{"formula": "Cu2Mg2Ba3P4", "sg": "P-3m1", "xc": "HSE06", "calculated Eg^dir [eV]": 1.41, "calculated electronic band gap Eg with SOC included [eV]": 0.82, "theoretical density [g/cc]": 4.45, "energy above the convex hull of competing phases [meV/atom]": 3}
{"formula": "Cu2TeSe2", "sg": "C2", "xc": "HSE06", "calculated Eg^dir [eV]": 1.00, "calculated electronic band gap Eg with SOC included [eV]": 0.36}
{"formula": "ordered BeSe0.5S0.5", "sg": "Pmc2_1", "xc": "HSE06", "calculated Eg^dir [eV]": 3.89, "theoretical density [g/cc]": 3.43, "energy above the convex hull of competing phases [meV/atom]": 21}
{"formula": "LuPrO3 perovskite", "xc": "HSE06", "remark": "4f levels left out", "calculated Eg^dir [eV]": 6.22}
{"formula": "ZnGeO3", "sg": "C2/c", "xc": "HSE06", "calculated Eg^dir [eV]": 4.44, "theoretical density [g/cc]": 5.08, "energy above the convex hull of competing phases [meV/atom]": 40}
{"formula": "ordered Mg0.5Hg0.5Ge0.5Si0.5As0.5P1.5", "sg": "P1", "xc": "r2SCAN+rVV10", "calculated Eg^dir [eV]": 1.48}
{"formula": "Ga2Te3 (digallium tritelluride)", "sg": "Cc", "xc": "HSE06", "calculated Eg^dir [eV]": 1.59, "theoretical density [g/cc]": 5.39, "energy above the convex hull of competing phases [meV/atom]": -2, "expt.": "Ga2Te3 (cubic, F-43m): density 5.57 g/cm³ (298 K)"}
{"formula": "ordered Hf1.5Zr1.5W2N3S4Br2F", "sg": "R3", "xc": "HSE06", "calculated Eg^dir [eV]": 2.11}